Computed values

We ran r²SCAN on Mo migration by the vacancy mechanism in VN (P-6m2) (on V's site, paired with a vacancy of V) (remark: not checked against measurements; activation energies built on it missed their lab check) and found that its migration barrier Em (∥ [001]) is 3.24 eV, its Em (3D), upper bound is 3.75 eV and its E_saddle,max (solute hops) − E_min (solute–vacancy pair) is 3.24 eV.

We ran HISS on W_In-Vac_Ga in Ga1 In1 O4 Zn1 (#10) (cation-ordered model, 6-fold O-coordinated In site, mean neighbour distance 2.19 Å, spin moment 1 μB at charge +1 and 0 μB at charge 0, higher-energy local minimum at charge +1) (remark: the same atoms are lower as another defect; such values missed their lab check) and found that its vertical luminescence energy for conduction-band electron capture, initial defect charge +1 is 1.16 eV, its vertical absorption energy for exciting an electron from the defect at charge 0 to the conduction band is 3.75 eV, its vertical luminescence energy for valence-band hole capture, initial defect charge 0 is 0.29 eV and its vertical photoionization energy for hole emission from charge state +1 is 2.88 eV.